orthorhombic Sn2NF4I (space group Pmmm)
functional: DFT (PBEsol)
formation energy: -1.0 eV per atom

monoclinic Fe3IrPt3Ni (space group P2/m)
functional: DFT-LDA
remark: doubtful: it includes the strain energy of another functional's geometry
formation energy: 0.0 eV per atom

HfO2 (space group P42/nmc)
functional: DFT (PBE)
formation energy: -3.4 eV per atom
measured: HfO2 (phase not stated): formation enthalpy = -273.6 kcal/mol (298.15 K, combustion calorimetry)

cubic ordered Sn0.5Si0.5O2 (space group F-43m)
functional: DFT (PBEsol)
formation energy: -2.0 eV per atom

tetragonal GeSb2Se2Te2 (space group I-4m2)
functional: DFT (PBEsol)
formation energy: -0.1 eV per atom

Ga3BAs3Sb (space group Cm)
functional: r2SCAN meta-GGA
formation energy: -0.1 eV per atom

hexagonal Gd9Nb4As (space group P6_3/mmc)
functional: PBE+U
formation energy: -0.1 eV per atom

monoclinic Mg2CdV2O8 (space group P2_1/c)
functional: PBE+U
formation energy: -2.5 eV per atom

orthorhombic SnGe3Si2N8 (space group Imm2)
functional: DFT (PBEsol)
formation energy: -0.4 eV per atom

SiC (space group C2/c)
functional: PET-OMAD-S (machine-learned potential)
remark: doubtful: the cells may differ in a second way, such as a distortion that only some of them made, so their differences needn't come from the stated change
formation energy: 0.5 eV per atom
measured: SiC (phase not stated): formation enthalpy = -15 kcal/mol, or -0.325 eV/atom (298 K)

trigonal ReMoSSe3 (space group P3m1)
functional: PBE+D3(BJ)
formation energy: -0.5 eV per atom

cubic Cu2AgAl (space group Fm-3m)
functional: r2SCAN meta-GGA
formation energy: -0.1 eV per atom